DFT results

r2SCAN meta-GGA gives Ga3Ir2La (space group Cmcm) a bulk elastic modulus of 135 GPa.